DFT results

Ca$_3$Zn$_4$In$_2$ (space group C2/m, no. 12) by DFT-r2SCAN -> unscreened intraband plasma energy 4.49 eV, minimum Drude plasma frequency over polarization directions 3.70 eV, lowest plasmon energy ħω_pl 11.82 eV, −ε$_1$/ε$_2$ at 633 nm 0.85, absorptance averaged over the solar spectrum in the opaque limit 34 %, luminous transmittance of a 10 nm thick film 35 %
AgAu$_6$Bi (space group P4/mmm, no. 123) by DFT-r2SCAN -> unscreened intraband plasma energy 5.81 eV, minimum Drude plasma frequency over polarization directions 5.59 eV, −ε$_1$/ε$_2$ at 633 nm 1.0, absorptance averaged over the solar spectrum in the opaque limit 28 %, luminous transmittance of a 10 nm thick film 27 %, width of the hyperbolic region 0.00 eV
YCoSi$_3$ (space group Cmmm, no. 65) by DFT-r2SCAN -> unscreened intraband plasma energy 3.77 eV, minimum Drude plasma frequency over polarization directions 2.82 eV, lowest plasmon energy ħω_pl 17.63 eV, absorptance averaged over the solar spectrum in the opaque limit 51 %, luminous transmittance of a 10 nm thick film 31 %, width of the hyperbolic region 0.00 eV
Cu$_{13}$Al$_3$ (space group Amm2, no. 38) by DFT-r2SCAN -> unscreened intraband plasma energy 7.14 eV, minimum Drude plasma frequency over polarization directions 6.87 eV, −ε$_1$/ε$_2$ at 633 nm 2.8, absorptance averaged over the solar spectrum in the opaque limit 20 %, luminous transmittance of a 10 nm thick film 46 %, interband ε$_2$ averaged over 800–2500 nm 24